{"compound": "monoclinic Ga3AlP2Sb2", "space_group": "C2", "system": "neutral Vac_Sb center, 32-atom cell, chemical potentials of the pure elements", "method": "r2SCAN meta-GGA", "formation energy [eV]": 3.27}
{"compound": "triclinic Sn4GeSSe9", "space_group": "P1", "system": "neutral S_i center, 30-atom cell, chemical potentials of the pure elements", "method": "r2SCAN+D3(BJ)", "remark": "doubtful: it includes the strain energy of another functional's geometry", "formation energy [eV]": 0.75}
{"compound": "orthorhombic PbHgZn2Te4", "space_group": "Pmm2", "system": "neutral Hg_Pb center, 32-atom cell, chemical potentials of the pure elements", "method": "DFT (PBEsol)", "formation energy [eV]": -0.24}
{"compound": "tetragonal Sc4Ru3Pd", "space_group": "P4/mmm", "system": "neutral Vac_Ru center (site 3 of 3), 32-atom cell, chemical potentials of the pure elements", "method": "r2SCAN meta-GGA", "formation energy [eV]": 1.59}
{"compound": "6R-CaSi2", "space_group": "R-3m", "system": "neutral Ca vacancy, 24-atom cell, Si-rich", "method": "PET-OMAD-S (machine-learned potential)", "formation energy [eV]": 1.23}
{"compound": "trigonal Ni3Au3InSn5", "space_group": "P3m1", "system": "neutral Vac_Au center (site 2 of 3), 36-atom cell, chemical potentials of the pure elements", "method": "HSE06 hybrid DFT", "remark": "doubtful: it includes the strain energy of another functional's geometry", "formation energy [eV]": 1.32}
{"compound": "monoclinic Ti5Nb5Si6", "space_group": "Cm", "system": "neutral Vac_Si center (site 1 of 4), 48-atom cell, chemical potentials of the pure elements", "method": "DFT-LDA", "remark": "doubtful: it includes the strain energy of another functional's geometry", "formation energy [eV]": 4.10}
{"compound": "orthorhombic Sc5Rh2Au", "space_group": "Fmmm", "system": "neutral Vac_Sc center (9-fold site), 32-atom cell, chemical potentials of the pure elements", "method": "r2SCAN meta-GGA", "formation energy [eV]": 2.15}